formula  case  functional  remark  result
aminated (001) surface of monoclinic HfO₂ with 3.8 bridging NH₂ and 3.8 bridging OH groups per nm²  surface Hf atom (bonded to 5 O and N, and to F of the adsorbate; 1.3 Å below the adsorbate-free surface's top heavy atom) beside reacted F2 (split into F (on N) and F (on Hf)), surface coverage 0.95 nm⁻²  HSE06 ΔSCF on r2SCAN+rVV10 geometries  its lab check passed, but had no case like this; the surface is metastable, as it has a lower form; its calibration, in a metal, may not carry over; other products may be lower; less sure for a transition metal in a compound  core-level Hf 4f7/2 binding energy (from the vacuum level of the adsorbate-free surface, calibrated to one measured line) 20.87 eV
La₂O₃(0001) (hexagonal phase, clean surface)  Hf atom (bonded to 3 N and 5 C, and to O of the surface) of intact adsorbed HfCp(NMe2)3, surface coverage 0.83 nm⁻²  r2SCAN ΔSCF on r2SCAN+rVV10 geometries  its lab check passed, but had no case like this; its calibration, in a metal, may not carry over; a little less sure, as it converged slowly; less sure for a transition metal in a compound  core-level Hf 4f7/2 binding energy (from the vacuum level of the adsorbate-free surface, calibrated to one measured line) 20.49 eV
(10-10) surface of AlN with one OH group bound to each outermost aluminum atom and one hydrogen atom to each outermost nitrogen atom  Hf atom (in C8H25HfN4; bonded to 4 N, and to 2 O of the surface) of reacted Hf(NMe2)4 (split into C6H18HfN3 (on O) and C2H7N (with H from the slab, with no bond to the surface)), surface coverage 1.08 nm⁻²  HSE06 ΔSCF on r2SCAN+rVV10 geometries  its lab check passed, but had no case like this; the surface is metastable, as it has a lower form; its calibration, in a metal, may not carry over; other products may be lower; less sure for a transition metal in a compound  core-level Hf 4f7/2 binding energy (from the vacuum level of the adsorbate-free surface, calibrated to one measured line) 19.63 eV
amorphous InGaZnO4 with 6.9 OH per nm²  Hf atom (in C12H33HfN4; bonded to 4 N, and to 2 O of the surface) of reacted Hf(NEtMe)4 (turned into C12H33HfN4 (with H from the slab, on Ga and O)), coverage 0.43 per nm²  PBEsol ΔSCF on r2SCAN+rVV10 geometries  its lab check passed, but had no case like this; one small patch, and a learned potential made the glass; the surface is metastable, as it has a lower form; its calibration, in a metal, may not carry over; other products may be lower; less sure for a transition metal in a compound  core-level Hf 4f7/2 binding energy (from the vacuum level of the adsorbate-free surface, calibrated to one measured line) 19.95 eV
beta-Si₃N₄ (10-10) (clean surface)  Hf atom (bonded to 4 Cl, and to 2 N of the surface) of intact adsorbed HfCl4, surface coverage 0.76 nm⁻²  PBEsol ΔSCF on r2SCAN+rVV10 geometries  its lab check passed, but had no case like this; partly dissociated, with a bond stretched by over 18%; its calibration, in a metal, may not carry over; at best metastable, as a reacted form is lower; less sure, as electrons probably drifted into a level that the hole pulls down; less sure for a transition metal in a compound  core-level Hf 4f7/2 binding energy (from the vacuum level of the adsorbate-free surface, calibrated to one measured line) 23.63 eV
hydroxylated wurtzite ZnO(0001), with 5.6 bridging OH per nm²  Hf atom (bonded to 4 Cl, and to O of the surface) of intact adsorbed HfCl4, coverage 0.92 per nm²  PBEsol ΔSCF on r2SCAN+rVV10 geometries  its lab check passed, but had no case like this; the slab has an unscreened polarization field; the slab's own field lowers the top's lines by roughly 0.2 eV against the substrate's; its calibration, in a metal, may not carry over; a bond of the surface opens; less sure, as electrons probably drifted into a level that the hole pulls down; less sure for a transition metal in a compound  core-level Hf 4f7/2 binding energy (from the vacuum level of the adsorbate-free surface, calibrated to one measured line) 19.82 eV
amorphous Ta₂O₅ with 4.7 OH groups/nm²  Hf atom (in C6H16HfN2; bonded to 2 N, and to 3 O of the surface) of the adsorbed product of the step O-H* + O-Hf(NEtMe)3* → (O)2Hf(NEtMe)2* + HNEtMe (earlier: Hf(NEtMe)4 binds at O-H and loses NEtMe as HNEtMe), surface coverage 0.79 nm⁻²  PBEsol ΔSCF on r2SCAN+rVV10 geometries  its lab check passed, but had no case like this; one small patch, and a learned potential made the glass; the surface is metastable, as it has a lower form; its calibration, in a metal, may not carry over; the product may have lower forms; less sure for a transition metal in a compound  core-level Hf 4f7/2 binding energy (from the vacuum level of the adsorbate-free surface, calibrated to one measured line) 20.09 eV
bixbyite In₂O₃ exposing an adsorbate-free (111) plane  Hf atom (bonded to 3 N and 5 C, and to O of the surface) of intact adsorbed HfCp(NMe2)3, surface coverage 0.56 nm⁻²  r2SCAN ΔSCF on r2SCAN+rVV10 geometries  its lab check passed, but had no case like this; its calibration, in a metal, may not carry over; at best metastable, as a reacted form is lower; less sure for a transition metal in a compound  core-level Hf 4f7/2 binding energy (from the vacuum level of the adsorbate-free surface, calibrated to one measured line) 21.55 eV
GaN(10-10), with one NH2 on each top Ga and one H on each top N  Hf atom (in C6H18HfN3; bonded to 3 N, and to 2 N of the surface) of the adsorbed product of the step N-H* + Hf(NMe2)4 → N-Hf(NMe2)3* + HNMe2, coverage 1.01 per nm²  HSE06 ΔSCF on r2SCAN+rVV10 geometries  its lab check passed, but had no case like this; its calibration, in a metal, may not carry over; the product may have lower forms; less sure for a transition metal in a compound  core-level Hf 4f7/2 binding energy (from the vacuum level of the adsorbate-free surface, calibrated to one measured line) 19.04 eV
OH-terminated m-ZrO₂(-111) (4.5 bridging OH nm⁻²)  Hf atom (in C6H17HfN2O; bonded to 2 N and O, and to 2 O of the surface) of the adsorbed product of the step O-Hf(NEtMe)3* + H2O → O-Hf(NEtMe)2(OH)* + HNEtMe (earlier: Hf(NEtMe)4 binds at O-H and loses NEtMe as HNEtMe), surface coverage 0.75 nm⁻²  HSE06 ΔSCF on r2SCAN+rVV10 geometries  its lab check passed, but had no case like this; its calibration, in a metal, may not carry over; the product may have lower forms; less sure for a transition metal in a compound  core-level Hf 4f7/2 binding energy (from the vacuum level of the adsorbate-free surface, calibrated to one measured line) 20.30 eV
Si₀.₅Ge₀.₅(100) with Si–OH and Ge–H on every dimer, alternating sides along the dimer row  Hf atom (bonded to 4 N, and to O of the surface) of intact adsorbed Hf(NMe2)4, surface coverage 0.82 nm⁻²  r2SCAN ΔSCF on r2SCAN+rVV10 geometries  its lab check passed, but had no case like this; one random arrangement of the alloy; its calibration, in a metal, may not carry over; at best metastable, as a reacted form is lower; less sure, as electrons probably drifted into a level that the hole pulls down; less sure for a transition metal in a compound  core-level Hf 4f7/2 binding energy (from the vacuum level of the adsorbate-free surface, calibrated to one measured line) 20.10 eV
pristine tantalum (110) substrate  Hf atom (bonded to 3 N, H and C, and to Ta of the surface) of intact adsorbed HfCp(NMe2)3, surface coverage 0.81 nm⁻²  RPBE ΔSCF on r2SCAN+rVV10 geometries  its lab check passed, but had no case like this; partly dissociated, with a bond stretched by over 18%; its calibration, in a metal, may not carry over; less sure for a transition metal in a compound  core-level Hf 4f7/2 binding energy (from the Fermi level, calibrated to one measured line) 15.08 eV